| formula | symmetry | system | theory | total spin magnetic moment of the cell [μB] | largest local spin magnetic moment μ_spin [μB] |
|---|---|---|---|---|---|
| CoAgCu₃ | I4mm | neutral silver-on-cobalt antisite defect (Ag_{Co}), 25-atom host supercell | r²SCAN | 7.28 | 1.880 |
| TiV₃O₈ | Pm | neutral vanadium monovacancy (v_{V}) (site 1 of 3), 24-atom host supercell | LDA | 0.996 | 0.410 |